crystal  space group  system  functional  remark  result
orthorhombic Sc<sub>4</sub>AsTe<sub>3</sub>  No. 65  Si-for-As substitution, on 1 of 4 sublattice sites  r2SCAN  -  substitution energy 1.30 eV
(101) tetragonal La<sub>9</sub>Ga<sub>4</sub> surface  No. 87  4.7-Å-thick slab  PBEsol  -  mean density of states in a window of roughly ±0.2 eV centred on E<sub>F</sub> 1.863 states/eV per atom
(10-10) trigonal Rb<sub>2</sub>NaRhBr<sub>6</sub> surface  No. 164  12.7-Å-thick slab  HSE12s  -  ionisation energy 6.65 eV
(11-20) hexagonal Zr<sub>3</sub>O surface  No. 182  8.4-Å-thick slab  SevenNet-0 (machine-learned potential)  -  surface energy γ 1.84 J/m²
(110) tetragonal RhAuCu<sub>2</sub> surface  No. 123  7.8-Å-thick slab  TM  doubtful: it includes the strain energy of another functional's geometry  surface energy γ 2.06 J/m²
Ti2S3  R-3  P substituting for S, 1 in 18  HSE06  -  substitution energy 1.24 eV
tetragonal In<sub>7</sub>FeP<sub>8</sub>  No. 115  distant dopant pair  r2SCAN  -  total spin moment per cell 10 Bohr magnetons; largest single-site spin moment (m<sub>max</sub>) 3.616 Bohr magnetons
rhombohedral Ba<sub>2</sub>Pt<sub>6</sub>GeAs  No. 166  P-for-As substitution, on 1 of 4 sublattice sites  r2SCAN  -  lattice parameter along the a axis 6.674 angstrom; unit-cell edge length c 16.75 angstrom; mean dopant–neighbour distance over the 6 closest atoms 2.373 angstrom; change in cell volume per atom -0.897 %